First-principles data

AlAs in Imm2, Pb substituting for Al, under -1.5% of biaxial strain in the (110) plane, 1 in 16 by PBEsol → cell length a 3.957 Å, cell parameter along the b axis 4.131 Å, c-axis length 5.596 Å, ⟨d$_{NN}$⟩ (dopant site, 4-fold coordination) 2.733 Å, ΔV/V (per-atom volumes) 1.773 %